Calculated properties

According to transition-state theory on HSE06-D3(BJ)//r²SCAN+rVV10, phenol adsorbed on methylated amorphous SiO2 with 2.8 Si-CH3/nm² and 1.4 OH/nm² (model of SiOCH) (1.45 nm² cell) (remark: not checked against measurements; one patch of a glass that a learned potential made; the slab may have a lower form) has a kB T² d ln k_des/dT for molecular desorption at 250 °C of 0.82 eV, a decadic logarithm of the molecular desorption rate constant in s⁻¹ at 150 °C of 7.7, a decadic logarithm of the molecular desorption rate constant in s⁻¹ at 250 °C of 9.6, a decadic logarithm of the molecular desorption rate constant in s⁻¹ at 350 °C of 10.8 and a decadic logarithm of the molecular desorption rate constant in s⁻¹ at 450 °C of 11.7.